Ru3ZnN (space group Pm-3m) by PBE → average volume per atom 12.8 Å³/atom